First-principles data

ordered ZnS0.25Se0.25Te0.5 (space group Amm2) by SevenNet-l3i5 (machine-learned potential) => shear modulus (VRH average) 20.49 GPa, VRH Young's modulus 54.48 GPa, Γ-point frequency of the computational cell's topmost phonon branch 252.2 1/cm, Poisson's ratio (Voigt–Reuss–Hill average) 0.329, polycrystalline longitudinal sound velocity 3.981 km/s, transverse sound velocity v_t of the polycrystalline aggregate 2.008 km/s
ordered In0.75Ga0.25Te (space group R-3m) by PET-MAD-S 1.6 (machine-learned potential) => shear modulus (VRH average) 18.01 GPa, VRH Young's modulus 46.82 GPa, elastic modulus C11 61.73 GPa, elastic modulus C12 24.65 GPa, elastic modulus C13 29.76 GPa, elastic modulus C33 59.44 GPa
TiCsO6I (space group P312) by DFT (PBEsol) => shear modulus (VRH average) 21.46 GPa, VRH Young's modulus 56.64 GPa, elastic modulus C11 138.2 GPa, elastic modulus C12 78.68 GPa, elastic modulus C13 17.95 GPa
YNiAl2 (space group Cmmm) by MACE-MPA-0 (machine-learned potential) => shear modulus (VRH average) 43.54 GPa, VRH Young's modulus 111.7 GPa, Poisson's ratio (Voigt–Reuss–Hill average) 0.282, polycrystalline longitudinal sound velocity 5.657 km/s, transverse sound velocity v_t of the polycrystalline aggregate 3.116 km/s, Debye temperature from elastic wave velocities 389.8 K
half-Heusler CoNbGe by DFT (PBEsol) => shear modulus (VRH average) 105.3 GPa, VRH Young's modulus 268.3 GPa, elastic modulus C11 339.1 GPa, elastic modulus C12 127.0 GPa, elastic modulus C44 104.8 GPa
Cu2Au5 (space group C2/c) by EAM (force field) => shear modulus (VRH average) 27.04 GPa, VRH Young's modulus 77.64 GPa, Poisson's ratio (Voigt–Reuss–Hill average) 0.435, polycrystalline longitudinal sound velocity 3.673 km/s, transverse sound velocity v_t of the polycrystalline aggregate 1.242 km/s, Debye temperature from elastic wave velocities 170.3 K
Ga3Al2P4Sb (space group Cm) by PET-MAD-S 1.6 (machine-learned potential) => shear modulus (VRH average) 43.43 GPa, VRH Young's modulus 108.4 GPa, Poisson's ratio (Voigt–Reuss–Hill average) 0.248, calculated Vickers hardness (empirical relation) 6.557 GPa, polycrystalline longitudinal sound velocity 5.794 km/s, transverse sound velocity v_t of the polycrystalline aggregate 3.352 km/s
Ga2BP3 (space group Cm) by PET-OMat-S (machine-learned potential) => shear modulus (VRH average) 65.19 GPa, VRH Young's modulus 159.2 GPa, Poisson's ratio (Voigt–Reuss–Hill average) 0.221, calculated Vickers hardness (empirical relation) 9.843 GPa, polycrystalline longitudinal sound velocity 6.867 km/s, transverse sound velocity v_t of the polycrystalline aggregate 4.111 km/s